r2SCAN+rVV10 gives As2Te3(100) with a MoC(10-10) overlayer (remark: this method failed a lab check: work of separation) a work of separation (WoS) of 0.78 J m-2.

r2SCAN+rVV10 gives PbF2(111) covered by Cr(110) an interfacial spacing d of 1.58 Å.

r2SCAN with HSE06 band edges gives a TiIr3 contact on CdTe(110) (remark: this method failed its lab check) an n-type SBH of 0.18 eV and a p-type SBH of 1.06 eV.

r2SCAN+rVV10 gives Mg(0001) with a CaAg(010) overlayer a work of separation (WoS) of 1.06 J m-2, a shortest film–substrate distance of 2.95 Å and a contact potential difference Φ(CaAg) − Φ(Mg) of -1.20 eV.